[r²SCAN+rVV10] K4ZnP2 (space group R-3m): total magnetic moment per atom = 0.00 μB per atom
[r²SCAN] ThCu2AsN (space group Cmcm): total magnetic moment per atom = 0.00 μB per atom
[r²SCAN] Gd3O4I (space group I-4m2) (remark: the magnetic order is undecided): total magnetic moment per atom = 0.88 μB per atom
[r²SCAN] Ho3Ir2Pt (space group P-3m1) (remark: 4f moments left out): total magnetic moment per atom = 0.00 μB per atom
[r²SCAN] LaRhGe3 (space group I4mm): total magnetic moment per atom = 0.00 μB per atom
[r²SCAN] MgRh2Ge (space group Pnma): total magnetic moment per atom = 0.00 μB per atom
[GGA-PBE] Ba2Mo3ReP4 (space group P42/mcm): total magnetic moment per atom = 0.00 μB per atom
[GGA-PBE] osmium monoboride (space group P63/mmc): total magnetic moment per atom = 0.00 μB per atom
[r²SCAN] KAg2Cu3S3 (space group Cmcm): total magnetic moment per atom = 0.00 μB per atom
[r²SCAN+rVV10] BeGa2Br4 (space group P21): total magnetic moment per atom = 0.00 μB per atom
[r²SCAN] ordered Hf0.5Zr0.5O (space group Cm): total magnetic moment per atom = 0.00 μB per atom
[r²SCAN] LiRuGe (space group Cmcm): total magnetic moment per atom = 0.00 μB per atom
[r²SCAN] ScNiB4 (space group Cmmm): total magnetic moment per atom = 0.00 μB per atom
[r²SCAN] BaCu (space group P6/mmm): total magnetic moment per atom = 0.00 μB per atom
[HSE06+D3] cadmium thiogallate (space group I-4): total magnetic moment per atom = 0.00 μB per atom
[r²SCAN+rVV10] lithium metaborate (space group I-42d): total magnetic moment per atom = 0.00 μB per atom